HSE predicts that NaCaCdP (F-43m) has a calculated direct band gap of 0.161 eV.
LDA predicts that TiIrAs (F-43m) (on the lattice of TiCoAs) has a calculated E_gap of 0.9 eV.
GGA-PBEsol gives K3LiO2 (Ibam) a formation enthalpy of -1.2 eV/atom.
r²SCAN gives Li2AuInCl6 (R3) a crystallographic density Dx of 4.051 g cm⁻³, an average nearest-neighbor distance of 2.484 Å, an a of 6.522 Å, a unit-cell edge length c of 17.97 Å and an average Au-site bond length (6 nearest neighbors) of 3.064 Å.
HISS predicts that Sb4SSeTe4 (Pm) has a calculated E_gap of 0.8 eV.
r²SCAN gives Na3PS4 (Pmn21) a formation enthalpy of -1.0 eV/atom.
TM gives MgCu2Zn (P4/mmm) a formation enthalpy of 0.0 eV/atom.
r²SCAN predicts that Zr2Bi (I4/mmm) (on the lattice of Ti2Bi) (remark: without LO-TO splitting) has an ω_max(Γ) of 263 cm^-1.
r²SCAN gives Hf3Nb5Ru4 (I4/mmm) a K0 of 193 GPa.
HSE06+BSE predicts that ScAuF4 (P4/mmm) has a binding energy of the lowest Q = 0 exciton of 1.282 eV.
PET-OMAD-S (machine-learned potential) gives Si3GeSn2 (I-4m2) a lowest zone-centre optic mode frequency (negative when imaginary) of 60.83 cm^-1.
OFR2 predicts that CaGa2As2O7 (R32) has a hole eff. mass (directional harmonic avg.) of 2.840 m_0.
LDA gives Ag3Si (Cmmm) (remark: doubtful) an average Fermi velocity of 9.487 10⁵ m/s.
HSE gives Ag2CuSiTe4 (I-42m) (uniaxial strain ε = +1% along [001]) a cell volume per atom of 29 Å³/atom.
PET-OMat-S (machine-learned potential) gives HfZr2NbN4 (I4/mmm) a formation enthalpy of -1.6 eV/atom.
GFN1-xTB (tight binding) gives W3MoS2Se6 (P3m1) (-0.75% biaxial strain in the (0001) plane) (remark: doubtful: it relaxed to a cell whose proportions differ from the given one's by over 8%) a cell volume per atom of 18 Å³/atom.
LAK gives BeCd3Se2Te2 (Cmm2) a calculated E_gap of 1.6 eV.
GGA-PBEsol predicts that MnCr2Se4 (P-1) (biaxial ε∥ = -1%, (001) plane) has a total magnetic moment per atom of 0.0 μB/atom.
r²SCAN gives MgCdHg3S5 (R3m) (-4.5% biaxial strain in the (10-10) plane) an a of 4.272 Å, a unit-cell edge length c of 48.36 Å, a crystallographic density Dx of 6.176 g cm⁻³, an average nearest-neighbor distance of 2.485 Å, a shortest Mg nearest-neighbour distance of 2.413 Å and a d_max from Mg to its first coordination shell of 2.495 Å.
GGA-PBEsol gives Ti2PtAu (Cmmm) an intrinsic resistivity at 300 K of 18 uOhm cm.
EAM (force field) predicts that Cu5Ag3 (Amm2) has a cell volume per atom of 14 Å³/atom.
GGA-PBEsol predicts that scheelite-type YVO4 (I41/a) (+2% uniaxial strain along [001]) has a strain energy of 2.266 meV per atom and an applied uniaxial stress (σ > 0 for tension) of 3.083 GPa.
r²SCAN gives Cs2MgZnSTe2 (Cm) a cell volume per atom of 35 Å³/atom.
r²SCAN gives Si4GeSn3 (R3m) (+2% (0001) biaxial strain, out-of-plane dimension fixed) a density of states within about 0.2 eV of the Fermi energy of 0.127 states/eV per atom and a mean in-plane stress (negative in compression) of 2.558 GPa.
HSE predicts that TiAg (P-3m1) (m/n superlattice, m = 2, n = 2) has a density of states within about 0.4 eV of the Fermi energy of 0.569 states/eV per atom.
GGA-PBEsol predicts that TaNb2N3 (P-62c) has a formation enthalpy of -1.3 eV/atom.
GGA-PBEsol gives Cu3Sc2AlO6 (C2/m) a static relative permittivity of 13.
HISS gives KGaSe2 (I4/mcm) (remark: without LO-TO splitting) an ω_max(Γ) of 289 cm^-1.
SOGGA predicts that SrMgZn2Ge2 (P-3m1) (biaxial ε∥ = -2.4%, (0001) plane) has a cell volume per atom of 19 Å³/atom.
HSE predicts that Sr2PtRh3 (R-3m) has a formation enthalpy of -0.5 eV/atom.
r2SCAN+D3(BJ) predicts that NaLaHfO4 (P4/nmm) has an electron effective mass of 1.00 m_0.
GGA-PBEsol predicts that Ba2GaNbO6 (Fm-3m) has a polycrystalline shear modulus in the Voigt-Reuss-Hill approximation of 89.83 GPa, a Young's modulus (Voigt–Reuss–Hill average) of 228.4 GPa, a single-crystal elastic constant C11 of 255.7 GPa, a single-crystal elastic constant C12 of 122.1 GPa and a single-crystal elastic constant C44 of 109.5 GPa.